First-principles data

compound & symmetry & case & functional & remark & result \\
\hline
TaFeCo4 & F-43m & - & PET-OMat-S (machine-learned potential) & - & volume per atom 12.2 Å3/atom \\
MnAu2Ga & Fm-3m & - & HSE06 hybrid DFT & - & density of electronic states g(E) within roughly 0.2 eV on either side of the Fermi level 0.268 states/eV per atom; spin polarization around the Fermi energy -18.58 %; maximum local spin moment 4.327 μB \\
La4GeP2Se & Cmmm & - & r2SCAN meta-GGA & - & energy relative to the ordered P2/m structure 15.40 meV/atom \\
HfSn2Se3S3 & R3 & - & rev-vdW-DF2 & - & theoretical direct band gap 0.714 eV \\
manganese(III) oxide (Mn2O3) & R-3 & -3% biaxial strain parallel to (0001) & SevenNet-l3i5 (machine-learned potential) & doubtful & minimum optical phonon frequency ω_min at the Γ point (imaginary modes negative) 55.25 cm^-1 \\
Co5Cu7 & Cmmm & - & HSE12s & doubtful & volume per atom 12.6 Å3/atom \\
InBiS2 & R-3m & - & RPA@r2SCAN & - & formation enthalpy -0.58 eV/atom \\
CaNbVO6 & P-1 & P-1 ordered phase, 33% dissimilar pairs & DFT (PBEsol) & doubtful: it relaxed to a cell whose proportions differ from the given one's by over 8% & median optical transition energy 6.649 eV; energy relative to the ordered Cm structure -8.067 meV/atom \\
C6H8N2O2 & P2_1/c & 8 GPa & HSE06+D3(BJ) & without LO-TO splitting & highest optical phonon frequency at Γ 3270 cm^-1 \\
RbY2TlSe4 & P-6m2 & -1% biaxial strain parallel to (11-20) & SG4 & - & volume per atom 28.2 Å3/atom \\
Sc3CoPt2 & P4/mmm & 12 GPa & DFT (PBEsol) & doubtful & magnetic moment per atom 0.04 Bohr magnetons per atom \\
Ta4AlW5 & P4/mmm & -2.4% biaxial strain parallel to (100) & MACE-MPA-0 (machine-learned potential) & - & volume per atom 16.3 Å3/atom \\
Ag2Li2TiS4 & I-42m & -2% strain applied along the [001] axis & HSE06 hybrid DFT & - & theoretical direct band gap 3.182 eV; median optical transition energy 5.900 eV \\
MgMnSe2 & P-4m2 & at 3 GPa & HSE06 hybrid DFT & - & magnetic moment per atom 1.25 Bohr magnetons per atom \\
RhNiAl & P3m1 & - & HSE06 hybrid DFT & doubtful & formation enthalpy -0.24 eV/atom \\
Fe2NiB & Pnma & +1.5% shear strain between [001] and [100] & PET-OMat-S (machine-learned potential) & - & elastic strain energy 0.663 meV/atom; stress in shear 1.451 GPa \\